Calculated properties

- AlN₃Ti₄ MAX phase, W incorporated on the Al sublattice, 12.5% W-doped: AM05 calculated HOMO-LUMO gap 0.000 eV
- monoclinic Ba₂Bi₂Sn [Cc], La incorporated on the Ba sublattice (7-fold site), 1 in every 12 substituted: HSE06 calculated HOMO-LUMO gap 0.000 eV
- rhombohedral Mo₂S₃Se [R3m], P incorporated on the Se sublattice (site 1 of 2), 1 in every 6 substituted: rVV10 (remark: doubtful: it relaxed to a cell whose proportions differ from the given one's by over 8%) calculated HOMO-LUMO gap 0.000 eV
- tetragonal Cu₂F₂SSeSr₂ [P4mm], neutral antisite Cu on the Se sublattice, supercell of 32 atoms: HSE06 calculated HOMO-LUMO gap 0.000 eV, maximum atom-resolved spin moment 0.051 μB
- rhombohedral As₄In₈P₃Sb [R3m], neutral Cu interstitial, supercell of 48 atoms: r²SCAN calculated HOMO-LUMO gap 0.000 eV
- monoclinic Ga₈S₂Se₃Te₃ [Cm], Cd incorporated on the Ga sublattice (site 4 of 8), 1 in every 16 substituted: rVV10 calculated HOMO-LUMO gap 0.000 eV
- monoclinic AlAs₂In₆Sb₅ [Cm], neutral missing In atom (site 5 of 6), supercell of 42 atoms: r²SCAN calculated HOMO-LUMO gap 0.000 eV
- hexagonal GaInSTe [P6̄m2]: PBEsol calculated HOMO-LUMO gap 0.000 eV
- cubic CrMo₂W [F4̄3m], Sb incorporated on the Cr sublattice, 1 in every 8 substituted: rVV10+U (remark: doubtful: the moment doesn't fit the electron count, so bands are partly filled on this k-mesh) calculated HOMO-LUMO gap 0.000 eV
- trigonal SSe₃Sn₂ [P3m1], In incorporated on the Sn sublattice (site 1 of 4), 1 in every 12 substituted: LDA calculated HOMO-LUMO gap 0.000 eV
- ilmenite-type O₃SnZn [R3̄], Fe incorporated on the Zn sublattice, 1 in every 8 substituted: r²SCAN calculated HOMO-LUMO gap 0.000 eV
- triclinic AsNb₅P₅Ta [P1], Pb incorporated on the As sublattice, 1 in every 4 substituted: HSE06 calculated HOMO-LUMO gap 0.000 eV
- tetragonal Ga₂MnSe₄ [I4̄], Ge incorporated on the Ga sublattice (site 2 of 2), 25% Ge-doped: PBEsol calculated HOMO-LUMO gap 0.000 eV
- CsGaBiH [P3m1], neutral Cs vacancy, 36-atom cell: r2SCAN+D4 calculated HOMO-LUMO gap 0.000 eV
- rock salt CdS [Fm3̄m], vanadium incorporated on the Cd sublattice, 12.5% V-doped: revPBE0 calculated HOMO-LUMO gap 1.621 eV, M_tot per cell 3 μB, maximum atom-resolved spin moment 2.721 μB
- orthorhombic AlNO₂Zn₂ [Cmc2₁], Cu incorporated on the Zn sublattice, 1 in every 12 substituted: DD-RSH-CAM calculated HOMO-LUMO gap 4.484 eV, M_tot per cell 1 μB, maximum atom-resolved spin moment 0.882 μB
- triclinic Cd₂MgSe₃ [P1], Bi incorporated on the Se sublattice (site 1 of 6), 1 in every 12 substituted: HSE06 calculated HOMO-LUMO gap 0.000 eV, maximum atom-resolved spin moment 0.331 μB
- monoclinic As₅BGa₂In₂ [Cm], N incorporated on the As sublattice (site 2 of 5), 1 in every 15 substituted: vdW-DF3-opt1 calculated HOMO-LUMO gap 0.000 eV
- pyrochlore Gd₂O₇Sn₂, Si incorporated on the O sublattice (next to 4 Gd), 1 in every 28 substituted: DSH calculated HOMO-LUMO gap 1.839 eV, M_tot per cell 58 μB, maximum atom-resolved spin moment 7.008 μB
- trigonal Ge₅Sn [P3m1], neutral antisite Ge on the Sn sublattice (site 1 of 2), supercell of 48 atoms: LDA calculated HOMO-LUMO gap 0.000 eV
- trigonal Ga₃InSb₄ [P3m1]: r²SCAN calculated HOMO-LUMO gap 0.000 eV
- rhombohedral Bi₁₀Se₃ [R3̄m]: HSEsol calculated HOMO-LUMO gap 0.000 eV
- orthorhombic PdSSn [Pca2₁], neutral Sn self-interstitial, supercell of 24 atoms: vdW-DF-cx calculated HOMO-LUMO gap 0.000 eV
- CsC2O2 [C2/m], N substituting for C, 1 in 16: LDA calculated HOMO-LUMO gap 0.534 eV